Calculated properties

Crystal & Space group & Functional & Remark & Result \\
\hline
Mg(HSeO3)2 & P21/c & r²SCAN & - & largest ω$_{LO}$ among the polar modes 3043 1/cm \\
strontium platinum tin oxide Sr$_{2}$PtSnO$_{6}$ & P2$_{1}$/c & r²SCAN & - & largest ω$_{LO}$ among the polar modes 705 1/cm \\
BaSc$_{2}$O(BO$_{3}$)$_{2}$ & R32 & r²SCAN & - & refractive index n$_{⊥}$ for polarisation normal to c 1.626; refractive index for light polarized along the c axis 1.619 \\
copper indium selenophosphate (CuInP$_{2}$Se$_{6}$) & P$\bar{3}$1c & r²SCAN + spin-orbit coupling & The undoped crystal's own electrons and holes change the coefficient by 10 μV/K or more up to 10¹⁹ per cm³ at 600 K and up to 10²⁰ at 900 K, and the second set's often at heavier doping and lower temperature too. Those values, of which some even have their sign reversed, hang on the gap, and on giving electrons and holes the same relaxation time. r2SCAN usually makes a gap too narrow. HSE06 gives these bands a gap of 1.22 eV & intrinsic a-axis conductivity per unit relaxation time (σ$_{a}$/τ) at T = 300 K 0.00015 ×10¹⁸ per Ω m s; intrinsic a-axis conductivity per unit relaxation time (σ$_{a}$/τ) at T = 600 K 0.079 ×10¹⁸ per Ω m s; intrinsic a-axis conductivity per unit relaxation time (σ$_{a}$/τ) at T = 900 K 0.75 ×10¹⁸ per Ω m s; σ$_{c}$/τ (undoped, 300 K) 7.7e-05 ×10¹⁸ per Ω m s; σ$_{c}$/τ (undoped, 600 K) 0.041 ×10¹⁸ per Ω m s; σ$_{c}$/τ (undoped, 900 K) 0.38 ×10¹⁸ per Ω m s \\